Simulation summary

Q: What does MS0 give for the (11$\bar{2}$0) surface of ZrFeSb (P6$_3$mc, hexagonal) (8.6 Å thin film)?
A: The average DOS within approximately ±0.2 eV of the Fermi level is 0.467 states/eV per atom, the spin polarization near the Fermi level is -40.35 % and the maximum site-projected spin moment is 2.519 μ_B.

Task: estimate the PBEsol result for the (110) surface of Fe$_4$CoPt$_2$Ni (P4mm, tetragonal) (5.7 Å thin film).
Answer: average DOS within approximately ±0.2 eV of the Fermi level 0.878 states/eV per atom and maximum site-projected spin moment 3.173 μ_B

Q: What does PBEsol give for MgRhNiIn (F$\bar{4}$3m, cubic)?
A: The average DOS within approximately ±0.2 eV of the Fermi level is 0.555 states/eV per atom and the average band velocity magnitude at E$_F$ is 4.524 10⁵ m/s.

Q: What does r²SCAN+D3(BJ) give for TaWS$_3$Te (Cm, monoclinic)?
A: The average DOS within approximately ±0.2 eV of the Fermi level is 0.483 states/eV per atom.

Task: estimate the r2SCAN result for ScZrGe (P4/nmm, tetragonal).
Answer: average DOS within approximately ±0.2 eV of the Fermi level 0.586 states/eV per atom

Q: What does MS-PBEl give for the (100) surface of CaLa2Ni2 (Cmmm) (8.3 Å film)?
A: The average DOS within approximately ±0.2 eV of the Fermi level is 0.958 states/eV per atom.

Q: What does r²SCAN+SOC give for the (11-20) surface of BaMgPdAl (R3m) (11.2 Å film)?
A: The average DOS within approximately ±0.2 eV of the Fermi level is 0.719 states/eV per atom.

Task: estimate the LDA result for a 2D form of InSb$_2$Te$_4$ (R$\bar{3}$m, rhombohedral) (1 monolayer) (remark: doubtful).
Answer: average DOS within approximately ±0.2 eV of the Fermi level 0.521 states/eV per atom

Q: What does HSE06 give for the (100) surface of Mg$_2$InBi (Pmmn, orthorhombic) (10.6 Å thin film) (remark: doubtful: the cells may differ in a second way, such as a distortion that only some of them made, so their differences needn't come from the stated change)?
A: The average DOS within approximately ±0.2 eV of the Fermi level is 0.366 states/eV per atom.

Q: What does WC give for the (101) surface of AuCuIn$_4$ (P4/mmm, tetragonal) (7.4 Å thin film) (remark: doubtful)?
A: The average DOS within approximately ±0.2 eV of the Fermi level is 0.472 states/eV per atom.

Task: estimate the HSE06 result for the (100) surface of Ta$_5$Pt (C2/m, monoclinic) (4.8 Å thin film) (remark: doubtful).
Answer: average DOS within approximately ±0.2 eV of the Fermi level 0.717 states/eV per atom

Task: estimate the PBEsol result for the (0001) surface of ScPt2Zn2Ga2 (R-3m) (6.9 Å film).
Answer: average DOS within approximately ±0.2 eV of the Fermi level 0.502 states/eV per atom